Calculated properties

Formula & Case & Functional & IP [eV] \\
\hline
monoclinic InNbO4 & (001) surface plane, 7.7 Å film & r²SCAN & 6.83 \\